Calculated properties

An Au-on-Co substitution (AuCo) in HfFeCo4 (space group F-43m, #216) (site fraction 1/16) was studied in HSE06 hybrid DFT (remark: doubtful: the cells may be in different spin or electronic states, so their differences needn't come from the stated change), where its substitution energy E_sub equals -0.78 eV. Within r2SCAN meta-GGA, a Zn-on-Ga substitution (ZnGa) in InGaS3 (space group P6_1, #169) (site fraction 1/6) is found to have a substitution energy E_sub of 1.60 eV. Within SevenNet-l3i5 (machine-learned potential), a Fe-on-Si substitution (FeSi) in Si2CN4 (space group Pc, #7) (site fraction 1/8) is found to have a substitution energy E_sub of 4.57 eV. Within r²SCAN+SOC, an Au-on-Pd substitution (AuPd) in Y3IrPd2Al3 (space group P31m, #157) (site fraction 1/6) is found to have a substitution energy E_sub of -0.08 eV. A Ca-on-Ti substitution (CaTi) in cubic titanium disulfide (site fraction 1/16) was studied in vdW-DF2 (remark: doubtful: it includes the strain energy of another functional's geometry), where its substitution energy E_sub equals 0.83 eV. A Pb-on-Zr substitution (PbZr) in ZrNb2CN2 (space group P-3m1, #164) (site fraction 1/4) was studied in DFT (PBEsol), where its substitution energy E_sub equals 6.81 eV. A Se-on-S substitution (SeS) in WC-type hafnium monosulfide (site fraction 1/18) was studied in r2SCAN meta-GGA, where its substitution energy E_sub equals 0.91 eV. Ge substituting for O in IrO2 (space group Pa-3) (1 in 32) was studied in MACE-MPA-0 (machine-learned potential), where its substitution energy E_sub equals 3.72 eV. Within DFT-LDA, a Re-on-In substitution (ReIn) in TiAl3-type Pd3In (site fraction 1/8) (remark: doubtful: it includes the strain energy of another functional's geometry) is found to have a substitution energy E_sub of 2.56 eV. A P-on-Te substitution (PTe) (site 2 of 5) in MgHg5SeTe5 (space group P1, #1) (site fraction 1/15) was studied in DFT-LDA (remark: doubtful: it includes the strain energy of another functional's geometry), where its substitution energy E_sub equals 0.91 eV. A Pb-on-In substitution (PbIn) (site 3 of 6) in In6AlAs4Sb3 (space group Cm, #8) (site fraction 1/18) was studied in r2SCAN meta-GGA (remark: doubtful), where its substitution energy E_sub equals 1.12 eV. Within r2SCAN meta-GGA, a La-on-Sr substitution (LaSr) in SrNi2Si2N (space group I4/mmm, #139) (site fraction 1/5) is found to have a substitution energy E_sub of -0.86 eV. Au substituting for Cu in CuAl5 (space group P-3m1) (1 in 4) was studied in SCAN (remark: doubtful: it includes the strain energy of another functional's geometry), where its substitution energy E_sub equals -0.72 eV. Within HSE06 hybrid DFT, a Nb-on-Ge substitution (NbGe) in ilmenite-type zinc metagermanate (space group R-3, #148) (site fraction 1/8) (remark: doubtful: it includes the strain energy of another functional's geometry) is found to have a substitution energy E_sub of -1.56 eV. Within MACE-MPA-0 (machine-learned potential), Ta substituting for Mn (next to 7 Al and 5 Mn) in γ2-Mn5Al8 (space group R3m) (1 in 10) is found to have a substitution energy E_sub of 0.34 eV. A Sn-on-Zn substitution (SnZn) in LaHg2Zn (space group Fm-3m, #225) (site fraction 1/8) was studied in PET-OMat-S (machine-learned potential), where its substitution energy E_sub equals -0.74 eV. Within HSE06 hybrid DFT, a Si-on-In substitution (SiIn) in chalcopyrite copper indium telluride (site fraction 1/8) is found to have a substitution energy E_sub of 2.15 eV. Within PET-OMat-S (machine-learned potential), a Ni-on-Cu substitution (NiCu) (next to 3 Al, 3 Co, 1 Cu and 4 Hf) in Hf2CoCu3Al2 (space group P3m1, #156) (site fraction 1/12) is found to have a substitution energy E_sub of -0.69 eV. An Ir-on-vanadium substitution (Ir(V)) in CsCl-type VRu (site fraction 1/16) was studied in DFT (PBEsol), where its substitution energy E_sub equals 0.10 eV. Within SevenNet-l3i5 (machine-learned potential), I substituting for Se (next to 3 Mn and 1 Ti) in Mn2TiSe4 (space group P1) (1 in 20) is found to have a substitution energy E_sub of 0.65 eV. Within HSE06 hybrid DFT, a Sb-on-S substitution (SbS) in Li2CuAsS4 (space group I-42m, #121) (site fraction 1/20) is found to have a substitution energy E_sub of 2.23 eV. Sb substituting for Pd in MoSi2-type Ti2Pd (space group I4/mmm) (1 in 9) was studied in MACE-MPA-0 (machine-learned potential), where its substitution energy E_sub equals 0.98 eV. A Pd-on-Pt substitution (PdPt) (next to 4 Pt and 8 W) in WPt (space group Amm2, #38) (site fraction 1/18) was studied in DFT-LDA (remark: doubtful: it includes the strain energy of another functional's geometry), where its substitution energy E_sub equals 0.46 eV. Within HSE06 hybrid DFT, Y substituting for La in Ba2LaRuO6 (space group R-3) (1 in 4) (remark: not the ground state; doubtful: it includes the strain energy of another functional's geometry) is found to have a substitution energy E_sub of -0.75 eV. Within HSE06 hybrid DFT, C substituting for B in In2Ga2BAs5 (space group I-4m2) (1 in 5) (remark: doubtful) is found to have a substitution energy E_sub of 3.35 eV. Within DFT-LDA, a Zn-on-In substitution (ZnIn) (6-fold site) in In2HfSe3 (space group P2_1/m, #11) (site fraction 1/8) is found to have a substitution energy E_sub of 1.01 eV. A Cl-on-F substitution (ClF) in NaInTiF6 (space group P312, #149) (site fraction 1/18) was studied in DFT (PBEsol), where its substitution energy E_sub equals 2.15 eV. A Zr-on-Nb substitution (ZrNb) (site 1 of 2) in TaNb2N3 (space group P-3m1, #164) (site fraction 1/16) was studied in r2SCAN meta-GGA, where its substitution energy E_sub equals -1.07 eV. A Li-on-Ga substitution (LiGa) (10-fold site) in BaZn2Ga6 (space group P4/mmm, #123) (site fraction 1/24) was studied in DFT-LDA (remark: doubtful: it includes the strain energy of another functional's geometry), where its substitution energy E_sub equals -0.94 eV. Within DFT-LDA, Ta substituting for Zn in orthorhombic ZnSiN2 (space group Pna21) (1 in 8) (remark: doubtful: it includes the strain energy of another functional's geometry) is found to have a substitution energy E_sub of 4.04 eV. A Ca-on-Sn substitution (CaSn) in Cu3Sn (space group P6_3/mmc, #194) (site fraction 1/6) was studied in r2SCAN meta-GGA (remark: doubtful), where its substitution energy E_sub equals 0.15 eV. A Bi-on-Se substitution (BiSe) (site 5 of 5) in TiPt3S3Se5 (space group Cm, #8) (site fraction 1/10) was studied in PET-OMAD-S+D3(BJ) (machine-learned potential), where its substitution energy E_sub equals 0.48 eV.